[r2SCAN ΔSCF on r2SCAN+rVV10 geometries] pristine NiAl(110), surface Al atom (bonded to 6 Ni and 2 Al, and to N of the adsorbate; 0.4 Å above the adsorbate-free surface's top heavy atom; one of 2 alike) beside intact adsorbed Hf(NMe2)4, adsorbed at an areal density of 1.08/nm² (remark: its lab check passed, but had no case like this; its calibration, in a metal, may not carry over): binding energy of the Al 2p3/2 photoemission line (zero at the Fermi level, calibrated using one measured line) = 72.62 eV
[DFT-PBEsol] rutile TiO2/ZrO2 (110) superlattice, layers alternately 2 and 2 cation planes thick, stress-free, space group P-1, a ≤ b in the ideal rutile setting, mechanically clamped single-domain response at 0 K (remark: the same calculation in r2SCAN+rVV10 missed its lab check; undoped rutile TiO2 comes out much too soft): lowest principal value of the static dielectric constant κ = 26.5, principal static dielectric constant ε2 (ε1 ≤ ε2 ≤ ε3) = 55.4, largest eigenvalue of the static dielectric tensor = 86.5
[HSE06 on r2SCAN geometries] amorphous InGaZnO4 with a low mass density of 4.75 g cm⁻³, O atom (bonded to 2 In and 1 Ga; 3.44 Å from the defect) at interstitial H (charge -1; as a hydroxyl; nearest metals Zn at 2.5 Å, In at 2.8 Å, Ga at 2.9 Å, In at 2.9 Å and Ga at 3.5 Å) (remark: such values missed their lab check; a learned potential made the glass; it may ionize in a larger cell; metals trap two of the electrons, and in HSE06 such forms are almost never as stable as charge +1; includes a lasting rearrangement of the glass): nuclear quadrupole coupling constant C_Q of ¹⁷O = 4.45 MHz
[B2GP-PLYP-D3(BJ)//ωB97X-D3(BJ)] gaseous Mo(OMe)3⁻, triplet, anion of: trimethoxomolybdenum: relative electronic energy of the quintet state (triplet = 0) = 0.25 eV
[HSE06 on r2SCAN+rVV10 geometries] bilayer of α-In2Se3-type In2S3 (fourfold side up) on α-In2Se3-type In2S3 (fourfold side down) in AbBcA BcAaB stacking, sites labeled bottom to top, uppercase for anions and lowercase for cations (remark: not checked against measurements): highest valence-band energy minus the top-side vacuum energy, at 0.39 of the way from the Γ point to the K point = -5.974 eV, fraction of the VBM state localized on layer 1 from the bottom = 50 %, fraction of the VBM state localized on layer 2 from the bottom = 50 %, conduction band edge at Γ with respect to the vacuum level above the slab = -4.062 eV, fraction of the CBM probability density in layer 1 from the bottom = 50 %, fraction of the CBM probability density in layer 2 from the bottom = 50 %
[ωB97M-V//ωB97X-D3(BJ)] MoOF4 + BH3 → MoH(BH2O)F4 (addition, gas phase) (remark: not checked against measurements; a species has a lower, rearranged form): 298 K reaction enthalpy = 9.5 kJ mol⁻¹, ΔG_rxn (100 °C, 1 bar) = 56.8 kJ mol⁻¹, ΔG_rxn (200 °C, 1 bar) = 69.9 kJ mol⁻¹, ΔG_rxn (300 °C, 1 bar) = 83.0 kJ mol⁻¹, ΔG_rxn (400 °C, 1 bar) = 95.9 kJ mol⁻¹
[scalar-relativistic r2SCAN] two-atom system of uncharged S and In in free space, lowest-energy state found, separate α and β spatial orbitals: excess of α over β electrons at an interatomic distance of 0.25 Å = 1, excess of α over β electrons at an interatomic distance of 0.3 Å = 1, excess of α over β electrons at an interatomic distance of 0.35 Å = 1, excess of α over β electrons at an interatomic distance of 0.4 Å = 3, excess of α over β electrons at an interatomic distance of 0.5 Å = 1, excess of α over β electrons at an interatomic distance of 0.6 Å = 1
[r2SCAN+rVV10] cubic MgO (110) slab model (rock salt, Fm-3m, 10 cation layers, no substrate), no adsorbates (remark: not checked against measurements): average Bader charge on the cations of cation plane 1, counting inwards from the surface (mean of the two sides) = 1.65 e, average Bader charge on the cations of cation plane 2, counting inwards from the surface (mean of the two sides) = 1.66 e, average Bader charge on the cations of cation plane 3, counting inwards from the surface (mean of the two sides) = 1.67 e, average Bader charge on the cations of cation plane 4, counting inwards from the surface (mean of the two sides) = 1.67 e, average Bader charge on the cations of cation plane 5, counting inwards from the surface (mean of the two sides) = 1.67 e
[transition-state theory on optB88-vdW//r2SCAN+rVV10] OH-terminated amorphous Al2O3 (7.2 OH nm⁻²), reaction O-H* + MoO2Cl2 → O-MoO2Cl* + HCl at a full inhibitor layer of butanoic acid (bound by nPrCOOH + OH* → C4H7O2* + H2O; 4.5 per nm²), 10 Pa gas pressure, 1.11 nm² cell (remark: not checked against measurements; from a constrained structure, not a true saddle; one patch of a glass that a learned potential made; the constraint may raise the top; the slab has a lower form; the true top may be higher; with estimated vibrations): Arrhenius activation energy Ea with the adsorbed state as initial state, T = 400 °C = 2.49 eV, lg(k/s⁻¹) for the reaction starting from the adsorbed state, 400 °C = -6.2, log10 of the probability of reaction per gas-surface collision at 400 °C = -19.3
[HSE06-D3//r2SCAN+rVV10] AlMe3 adsorbed on GaN(0001), with OH on three in four of the top Ga atoms and H2O on the rest, coverage 0.95 per nm², reacted: split into AlCH3 (on O) and C2H6 (unbound), 2 Al-C bonds opened and 1 C-C bond formed (remark: not checked against measurements; electrons probably enter the slab's conduction band, so it's sensitive to the cell and method; the slab has an unscreened polarization field; counts from the monomer, though the vapour can be largely dimers; the surface is metastable, as it has a lower form; other products may be lower): reactive adsorption energy relative to the gas-phase molecule (negative = exothermic) = -1.17 eV
[HSE06-D3(BJ)//r2SCAN+rVV10] hydroxylated (101) surface of α-cristobalite SiO2, 4.9 OH nm⁻², all single silanols, reaction O-SiCl3* + H2O → O-SiCl2(OH)* + HCl (co-reactant's ligand exchange; following O-H* + SiCl4 → O-SiCl3* + HCl; the grafted Si is bonded to one O of the surface), A = 1.63 nm² per surface cell (remark: not checked against measurements): adsorption energy before reaction (negative if bound) = -0.73 eV, energy change on going from the separated reactants to the separated products = -0.29 eV, energy of reaction from isolated reactants to isolated products, at the best site identified = -0.39 eV, reaction energy to the adsorbed product state, referenced to the separated reactants, before desorption = -0.81 eV, energy of desorption of the gaseous product = 0.52 eV
[DD-PBE0 on HSE06 geometries] wurtzite zinc(II) oxide [P63mc, hexagonal], complex formed by a nitrogen dopant on an oxygen site and a copper dopant on a zinc site, charge +2, spin 1, about Cs symmetry, nucleus: Cu with 2 O at 1.85 Å and 1 N at 1.87 Å, part of the defect, 1.87 Å from the atom with the most spin (remark: not checked against measurements): ⁶³Cu NQCC (eQV_zz/h) = -35.1 MHz
[ωB97M-V//ωB97X-D3(BJ)] gas-phase dissociative ionization e⁻ + CuCp2 → CuCp⁺ + Cp + 2 e⁻ (remark: not checked against measurements): 0 K thermochemical threshold energy = 9.39 eV
[rev-vdW-DF2] SiH2I(ads) → SiH2(ads) + I(ads) on Si-terminated RhSi(011) (MnP type, axes b < a < c) (remark: this method missed its lab check): activation energy from the adsorbed reactant = 0.10 eV
[DFT-HSE06] monoclinic zirconium dioxide, carbon dopant on an oxygen site, minimum-energy configuration at every charge state (remark: the supercell may bias an open shell's anisotropy; its two charges lie on unlike sites or axes; not checked against measurements): (+3/-2) charge transition level above the VBM at -1.5% hydrostatic volume change = 3.029 eV, (+3/-2) charge transition level above the VBM at +1.5% hydrostatic volume change = 2.976 eV, CTL (+3/-2) referenced to the valence band edge, -2% in-plane biaxial strain on (001) = 3.096 eV, CTL (+3/-2) referenced to the valence band edge, +2% in-plane biaxial strain on (001) = 2.964 eV, (+3/-2) charge transition level above the VBM at -1% strain under uniaxial stress along [100] = 3.028 eV, (+3/-2) charge transition level above the VBM at +1% strain under uniaxial stress along [100] = 2.959 eV
[rev-vdW-DF2] inward diffusion of H at the ferromagnetic Ni(111) surface, 2.1 H atoms/nm², from the lowest-energy site within 2.15 Å below the surface to the lowest-energy site at a depth of 2.15–4.3 Å: overall activation barrier Ea (not ZPE-corrected) = 0.48 eV, ZPE correction to the activation energy = 0.06 eV, attempt frequency ν0 (T = 300 °C) = 8e+12 s⁻¹